First-principles data

crystal	symmetry	system	measured	method	remark	result
Bi3Pb	Cm, No. 8	-	-	PBE	-	volume per atom 35.7 A^3/atom
germanium monosulfide (GeS)	R3m, No. 160	under biaxial strain of -4.5% in the (0001) plane, other dimensions fixed	-	RPBE	doubtful: it relaxed to a cell whose proportions differ from the given one's by over 8%	elastic strain energy 35.16 meV atom⁻¹; mean biaxial stress (tension positive) -5.968 GPa
FePtNi6	Cmcm, No. 63	biaxially strained by -0.75% in the (010) plane	-	PBEsol	-	distance from iron to the furthest atom in its first coordination sphere 2.504 angstrom; (010) out-of-plane strain 0.610 %
CdInAlO4	R3m, No. 160	under uniaxial strain of +2% in the [11-20] direction	-	PBEsol+D3	-	theoretical band-gap energy 0.96 eV
GaAlN2	Pmc2_1, No. 26	-	-	HSE06@PBE	-	theoretical band-gap energy 4.36 eV
ScV3CdO8	Cmc2_1, No. 36	-	-	PBE+U	-	cell parameter a 6.139 angstrom; unit-cell parameter b 10.49 angstrom; c lattice constant 9.813 angstrom
CoZnO2	P3m1	+1.5% biaxial strain in the (0001) plane	-	rigid-ion Morse (force field)	not the ground state	elastic strain energy 2.496 meV atom⁻¹; mean biaxial stress (tension positive) 2.164 GPa
Sr4In2PN	Amm2, No. 38	-	-	PBE	doubtful: the average over energy may be far from the value at the Fermi level itself, and can even change the other way	density of states within about 0.2 eV of the Fermi energy 0.501 states/eV per atom
Al5P2As3	R3m, No. 160	biaxially strained by +0.5% in the (0001) plane	-	PBE	-	cell parameter a 4.007 angstrom; c lattice constant 48.73 angstrom; volumetric mass density 3.099 g/cm3; mean NN distance 2.427 angstrom; shortest center-to-vertex distance in the As coordination polyhedron 2.464 angstrom; distance from arsenic to the furthest atom in its first coordination sphere 2.480 angstrom
Fe4PtPdNi2	Pmm2	-1.5% biaxial strain in the (100) plane	-	PET-OMat-S (machine-learned potential)	-	volume per atom 12.5 A^3/atom
Ga2AlSbAs2	P3m1, No. 156	-3% axial strain along [11-20] at fixed cross-section	-	PET-OMat-S+D3(BJ) (machine-learned potential)	-	softest optical mode frequency at q = 0 (negative if unstable) 42.87 cm^-1
Fe3Co5	Pmm2, No. 25	biaxially strained by +1.6% in the (010) plane	-	PBEsol	doubtful	density of states within about 0.2 eV of the Fermi energy 1.639 states/eV per atom; spin polarization near the Fermi level 16.80 %; largest local magnetic moment (spin contribution) 1.824 μ_B; elastic strain energy 6.618 meV atom⁻¹; mean biaxial stress (tension positive) 6.501 GPa
Cd2SeTe	R-3m	-	-	PBE	-	volume per atom 26.4 A^3/atom
BiSbTe3	-	isolated sheet, both in-plane lattice constants changed by +3%	-	PET-OMAD-S (machine-learned potential)	-	softest optical mode frequency at q = 0 (negative if unstable) 40.81 cm^-1
WPtSi	Pnma	-	-	r2SCAN+D3(BJ)-ATM+SOC	-	density of states within about 0.4 eV of the Fermi energy 0.489 states/eV per atom
Sr2MnOF6	Cc, No. 9	-	-	PBE+U	-	cell parameter a 11.03 angstrom; unit-cell parameter b 8.916 angstrom; c lattice constant 6.848 angstrom; cell angle beta (conventional cell) 125.9 deg
CsCl-type AgZn	-	+2.25% axial strain along [110] at fixed cross-section	-	PBEsol	doubtful: the k-mesh, or the interpolation on it, may be too coarse	elastic strain energy 2.494 meV atom⁻¹; uniaxial stress σ (positive in tension) 3.563 GPa
wurtzite GaN	P63mc	+1.5% biaxial strain in the (0001) plane, other dimensions held	unstrained GaN (2H, P63mc): static permittivity = 8.9	r2SCAN+D3(BJ)-ATM	-	ε(0) 10.3
tungsten mononitride (WN)	P6_3/mmc, No. 194	-	-	PBE+SOC	-	density of states within about 0.2 eV of the Fermi energy 0.304 states/eV per atom
titanium nitride (TiN)	-	under uniaxial strain of -0.75% in the [110] direction	-	LDA	without LO-TO splitting	ω_max(Γ) 562 cm^-1
MnPdTi2O6	R3, No. 146	-	-	PBEsol	doubtful	net spin moment 0.30 Bohr magnetons per atom
GaAlO3	R3c, No. 161	-	-	PBEsol	-	cell parameter a 4.888 angstrom; c lattice constant 13.20 angstrom; volumetric mass density 5.280 g/cm3; mean NN distance 1.885 angstrom; shortest center-to-vertex distance in the O coordination polyhedron 1.877 angstrom; distance from oxygen to the furthest atom in its first coordination sphere 2.090 angstrom
Mo3VTe8	P-6m2	-1.5% biaxial strain in the (0001) plane	-	LDA	-	net spin moment 0.06 Bohr magnetons per atom
Ag5CuSn2	Pmm2, No. 25	-	-	PBEsol	-	enthalpy of formation -0.01 eV per atom